DFT results

ωB97X-D3(BJ) predicts that the product complex of the gas-phase ligand exchange Ru(C2H5)Cp(CO)2 + BCl3 → RuCpCl(CO)2 + BCl2CH2CH3 (singlet state) has a B-C distance (bond that the reaction forms) of 1.59 Å and a B-C Mayer bond order (bond that the reaction forms) of 1.13. ωB97X-D3(BJ) gives the transition state of the gas-phase protolysis B(CH3)3 + CH3C(O)OH → B(CH3)2(OC(CH3)(O)) + CH4 (singlet path) a B-C distance (breaking bond) of 1.84 Å, a B-C Mayer bond order (breaking bond) of 0.71, a H-O distance (breaking bond) of 1.28 Å, a H-O Mayer bond order (breaking bond) of 0.41, a B-O distance (forming bond) of 1.56 Å and a B-O Mayer bond order (forming bond) of 0.84. ωB97X-D3(BJ) gives the transition state of the gas-phase ligand exchange PtH(CH3)2Cp + BH3 → PtH2(CH3)Cp + BH2CH3 (singlet path) a B-C distance (forming bond) of 2.22 Å and a B-C Mayer bond order (forming bond) of 0.28. ωB97X-D3(BJ) gives the transition state for the gas-phase protolysis reaction BF2CH3 + HF → BF3 + CH4 (on the singlet surface) a B-C distance (breaking bond) of 1.74 Å, a B-C Mayer bond order (breaking bond) of 0.82, a H-F distance (breaking bond) of 1.17 Å, a H-F Mayer bond order (breaking bond) of 0.42, a B-F distance (forming bond) of 1.61 Å and a B-F Mayer bond order (forming bond) of 0.58.